Crystal; System; Method; Remark; E_des(etch product) [eV]
fluorinated monoclinic ZrO2(-111) surface at a F coverage of 18.0 nm⁻²; reaction Zr(HCOO)3* + F* → Zr vacancy + ZrF(HCOO)3(g) at a top Zr atom (originally bonded to already come out onto the surface, 6.4 Å from its site, and has 6 F), restructured surface, 1.33 nm² supercell; RPBE//r2SCAN+rVV10; "not checked against measurements; includes a rearrangement of the surface; the surface has many rebuilt forms, and lower ones may exist; the surface is metastable, as it has a lower form"; 0.00
β-ZrF4(100) with one added ZrF4 unit; reaction Zr(PMe3)* + 4 F* → ZrF4(PMe3)(g) at the added Zr atom (originally bonded to 6 F), 1.54 nm² cell; RPBE//r2SCAN+rVV10; "not checked against measurements; a state may be metastable"; -0.12
fluorinated w-ZnO(10-10) (11.9 F/nm²); reaction ZnH2* → Zn vacancy + ZnH2(g) at a top Zn atom (originally bonded to 4 F and 1 O), 1.34 nm² supercell; r2SCAN+rVV10; "not checked against measurements; a state may be metastable; the surface is metastable, as it has a lower form"; 2.02
chlorinated monoclinic HfO2(-111), with 9.2 Cl per nm²; reaction HfI4* → Hf vacancy + HfI4(g) at a top Hf atom (originally bonded to 4 O and 3 Cl), 1.31 nm² cell; r2SCAN+rVV10; "not checked against measurements; includes the strain of a crowded layer; may include a rearrangement of the surface"; 1.51
(0001) surface of fluorinated α-Al2O3, 15.3 F atoms/nm²; reaction Al(CH3)* + 2 F* → Al vacancy + AlF2(CH3)(g) at a top Al atom (originally bonded to 3 O and 3 F), 1.37 nm² supercell; HSE06-D3(BJ)//r2SCAN+rVV10; not checked against measurements; 3.44
SrF2(111) surface; reaction Sr(CH3)2* → Sr vacancy + Sr(CH3)2(g) at a top Sr atom (originally bonded to 7 F), 1.29 nm² supercell; HSE06-D3(BJ)//r2SCAN+rVV10; not checked against measurements; 5.92
fluorinated β-Ga2O3(010) with 11.6 F/nm²; reaction Ga(CH3)2* + F* → Ga vacancy + GaF(CH3)2(g) at a top Ga atom (originally bonded to 3 F and 2 O), 1.37 nm² supercell; r2SCAN+rVV10; "not checked against measurements; a state may be metastable; the surface is metastable, as it has a lower form"; 3.22
amorphous AlF3 model; reaction AlCl2* + F* → Al vacancy + AlFCl2(g) at a top Al atom (originally bonded to 5 F), 1.39 nm² supercell; r2SCAN+rVV10; "not checked against measurements; one site of one small amorphous model"; 4.01
β-phase ZrF4(100); reaction ZrBr2* + 2 F* → Zr vacancy + ZrF2Br2(g) at a top Zr atom (originally bonded to 6 F), 1.54 nm² supercell; r2SCAN+rVV10; "not checked against measurements; a state may be metastable"; 3.22
ZnF2(110) with one added ZnF2 unit; reaction Zn(CH3)2* → Zn(CH3)2(g) at the added Zn atom (originally bonded to 5 F), 1.65 nm² cell; HSE06-D3(BJ)//r2SCAN+rVV10; "not checked against measurements; a state may be metastable"; 0.82
bare MgO(100); reaction Mg(acnac)2* + 2 H* (on O) → Mg vacancy holding 2 H + Mg(acnac)2(g) (acnac = 4-iminopent-2-en-2-olate) at a top Mg atom (originally bonded to 5 O), 1.41 nm² cell; HSE06-D3(BJ)//r2SCAN+rVV10; not checked against measurements; 3.33
GaF3(01-12), fivefold site; reaction GaCl2* + F* → Ga vacancy + GaFCl2(g) at a top Ga atom (originally bonded to 5 F), 2.01 nm² supercell; RPBE//r2SCAN+rVV10; "not checked against measurements; a state may be metastable"; 0.88
(100)-oriented δ-ZnCl2 surface; reaction Zn(en)* + 2 Cl* → Zn vacancy + ZnCl2(en)(g) (en = ethylenediamine) at a top Zn atom (originally bonded to 4 Cl), 1.82 nm² supercell; RPBE//r2SCAN+rVV10; not checked against measurements; 0.48
LiF(100); reaction Li(Me2amd)* → Li vacancy + Li(Me2amd)(g) (Me2amd = N,N'-dimethylacetamidinate) at a top Li atom (originally bonded to 5 F), 1.18 nm² cell; RPBE//r2SCAN+rVV10; not checked against measurements; 1.21
BaF2(111) surface; reaction Ba(acac)* + F* → Ba vacancy + BaF(acac)(g) at a top Ba atom (originally bonded to 7 F), 1.48 nm² supercell; ωB97M-V//r2SCAN+rVV10; not checked against measurements; 5.66
bare CoO(100) surface; reaction Co(acac)2* + 2 H* (on O) → Co vacancy holding 2 H + Co(acac)2(g) at a top Co atom (originally bonded to 5 O), 1.42 nm² supercell; HSE06-D3(BJ)//r2SCAN+rVV10; "not checked against measurements; a structure isn't fully relaxed; another spin state is close in energy"; 2.57